Formula & Symmetry & Method & ⟨d⟩ from the Ta site to its 10 NNs [Å] \\
\hline
TaNb2Al12 & Cm & DFT-r2SCAN & 2.763 \\